Calculated properties

| compound | system | method | remark | shortest Co–Si bond length [Å] | longest Co–Si bond length [Å] | Co(surface)-Se(adsorbate) bond distance [Å] |
|---|---|---|---|---|---|---|
| clean Si-Co-Si trilayer-terminated CoSi2(111) | surface Co atom (bonded to 7 Si, and to Se of the adsorbate; 0.4 Å below the adsorbate-free surface's top heavy atom) beside intact adsorbed H2Se, coverage 0.91 per nm² | r²SCAN+rVV10 | at best metastable, as a reacted form is lower | 2.30 | 2.48 | 2.38 |